Calculated properties

crystal & case & theory & remark & IR intensity per cell with the field normal to the surface [km/mol] \\
\hline
Si(110) with adsorbed H covering the rest of the surface & band of the Si-B stretch of BH2 bonded to Si (mixed with the motion of the slab's own bonds; one mode per cell) at the reacting site after the step BH3(g) → BH2* + H* (at two bonded surface atoms (bare Si and bare Si)), cell area 1.3 nm² & r²SCAN+rVV10 & not checked against measurements; this method's intensities are noisy on Si and Ge, and weak ones by twofold or more; the product may have lower forms & 1.2 \\
amorphous SiO2 with 4.1 OH per nm² & band of the bend of OH bonded to Mo and Si (one mode per cell) at the reacting site before the step O-H* + O-MoCl4* → (O)2MoCl3* + HCl (earlier: MoCl5 binds at O-H and loses Cl as HCl), 1.5 nm² cell & DFT-PBEsol & not checked against measurements; one small patch, and a learned potential made the glass & 47 \\